{"compound": "amorphous In-Ga-Zn-O (In:Ga:Zn = 3:1:1)", "system": "O atom (bonded to 2 In and 1 Ga; 2.95 Å from the defect) at an O vacancy holding two H (charge +2; as one H on metal and a hydroxyl; the missing O was bonded to 3 In and 1 Zn; nearest metals In at 2.1 Å, In at 2.2 Å, Zn at 2.7 Å, In at 2.7 Å and Zn at 2.9 Å)", "method": "LAK on r²SCAN geometries", "remark": "such values missed their lab check; a learned potential made the glass; the sign means little, as η is near 1", "electric quadrupole coupling constant C_Q of the O-17 nucleus [MHz]": -3.49}
{"compound": "amorphous In-Ga oxide (In:Ga = 2:1)", "system": "O atom (bonded to 3 In and 1 Ga; 2.78 Å from the defect) at an O vacancy with one H 4.4 Å away (charge +1; as H on metal; the missing O was bonded to 1 In and 2 Ga; the metals nearest to the vacant site are Ga at 2.1 Å, Ga at 2.5 Å, In at 2.7 Å, In at 3.1 Å and Ga at 3.2 Å)", "method": "HSE06 on r²SCAN geometries", "remark": "such values missed their lab check; a learned potential made the glass", "electric quadrupole coupling constant C_Q of the O-17 nucleus [MHz]": 2.68}
{"compound": "amorphous In-Ga-Zn-O (In:Ga:Zn = 2:1:1)", "system": "O atom (bonded to 3 In and 1 Ga; 2.61 Å from the defect) at an O vacancy holding one H (charge -1; as H on metal; the missing O was bonded to 2 In and 1 Ga; nearest metals In at 2.0 Å, In at 2.1 Å, Ga at 2.1 Å, Zn at 2.7 Å and Zn at 3.2 Å)", "method": "HSE06 on r²SCAN geometries", "remark": "such values missed their lab check; a learned potential made the glass; it may ionize in a larger cell; metals trap two of the electrons, and in HSE06 such forms are almost never as stable as charge +1", "electric quadrupole coupling constant C_Q of the O-17 nucleus [MHz]": -3.88}
{"compound": "a-In-Zn-O (cation ratio In:Zn = 5:1)", "system": "O atom (bonded to 3 In and 1 Zn at 1.97 to 2.39 Å), defect-free, melt-quenched sample 3", "method": "LAK on r²SCAN geometries", "remark": "such values missed their lab check; a learned potential made the glass", "electric quadrupole coupling constant C_Q of the O-17 nucleus [MHz]": -2.29}
{"compound": "a-In-Ga-O (cation ratio In:Ga = 1:2)", "system": "O atom (bonded to 3 Ga; 2.79 Å from the defect) at an O vacancy (charge 0; the missing O was bonded to 3 Ga; nearest metals Ga at 1.5 Å, Ga at 1.6 Å, Ga at 2.6 Å, In at 3.1 Å and Ga at 3.4 Å)", "method": "LAK on r²SCAN geometries", "remark": "such values missed their lab check; a learned potential made the glass", "electric quadrupole coupling constant C_Q of the O-17 nucleus [MHz]": 5.70}
{"compound": "a-Ga-Zn-O (cation ratio Ga:Zn = 2:1)", "system": "O atom (bonded to 2 Ga and 1 Zn at 1.80 to 2.10 Å) (the lower in coupling of 2 such), defect-free, melt-quenched sample 7", "method": "LAK on r²SCAN geometries", "remark": "such values missed their lab check; a learned potential made the glass; the sign means little, as η is near 1", "electric quadrupole coupling constant C_Q of the O-17 nucleus [MHz]": -4.53}
{"compound": "amorphous In-Ga-Zn-O (In:Ga:Zn = 3:2:1)", "system": "O atom (bonded to 2 Ga and 1 Zn; 2.97 Å from the defect) at interstitial H (charge -1; as H on metal; nearest metals Zn at 1.8 Å, In at 1.9 Å, Ga at 2.6 Å, Ga at 3.0 Å and In at 3.0 Å)", "method": "r²SCAN", "remark": "such values missed their lab check; a learned potential made the glass; usually not the lowest form at this charge", "electric quadrupole coupling constant C_Q of the O-17 nucleus [MHz]": 5.64, "η (EFG)": 0.39}
{"compound": "a-In-Zn-O (cation ratio In:Zn = 1:1)", "system": "O atom (bonded to 3 In and 1 Zn; 2.00 Å from the defect) at an O vacancy (charge +2; the missing O was bonded to 1 In and 3 Zn; nearest metals In at 1.9 Å, Zn at 2.2 Å, Zn at 2.6 Å, Zn at 3.0 Å and Zn at 3.3 Å)", "method": "r²SCAN", "remark": "such values missed their lab check; a learned potential made the glass; includes a lasting rearrangement of the glass", "electric quadrupole coupling constant C_Q of the O-17 nucleus [MHz]": -3.54, "η (EFG)": 0.46}
{"compound": "amorphous In-Ga-Zn-O (In:Ga:Zn = 1:2:1)", "system": "O atom (bonded to 1 In and 2 Ga; 1.59 Å from the defect) at interstitial H (charge +1; as a hydroxyl; nearest metals Zn at 2.3 Å, In at 2.4 Å, Ga at 2.6 Å, In at 2.6 Å and Ga at 2.8 Å)", "method": "LAK on r²SCAN geometries", "remark": "such values missed their lab check; a learned potential made the glass", "electric quadrupole coupling constant C_Q of the O-17 nucleus [MHz]": 3.57}
{"compound": "a-Ga-Zn-O (cation ratio Ga:Zn = 5:1)", "system": "O atom (bonded to 3 Ga; 3.34 Å from the defect) at interstitial H (charge +1; as a hydroxyl; nearest metals Ga at 2.4 Å, Zn at 2.5 Å, Zn at 2.5 Å, Ga at 2.6 Å and Ga at 2.8 Å)", "method": "LAK on r²SCAN geometries", "remark": "such values missed their lab check; a learned potential made the glass", "electric quadrupole coupling constant C_Q of the O-17 nucleus [MHz]": 3.22}
{"compound": "amorphous Ga2O3", "system": "O atom (bonded to 3 Ga at 1.80 to 2.06 Å), defect-free, quenched sample 7", "method": "LAK on r²SCAN geometries", "remark": "such values missed their lab check; a learned potential made the glass", "electric quadrupole coupling constant C_Q of the O-17 nucleus [MHz]": 4.89}
{"compound": "amorphous In-Ga-Zn-O (In:Ga:Zn = 1:1:4)", "system": "O atom (bonded to 1 In, 1 Ga and 1 Zn; 3.34 Å from the defect) at an O vacancy with one H 3.0 Å away (charge -1; as H on metal; the missing O was bonded to 1 In and 2 Zn; the metals nearest to the vacant site are In at 1.5 Å, Zn at 1.7 Å, Zn at 2.6 Å, Ga at 3.1 Å and Zn at 3.1 Å)", "method": "r²SCAN", "remark": "such values missed their lab check; a learned potential made the glass; metals trap two of the electrons, and in HSE06 such forms are almost never as stable as charge +1", "electric quadrupole coupling constant C_Q of the O-17 nucleus [MHz]": 4.70, "η (EFG)": 0.42}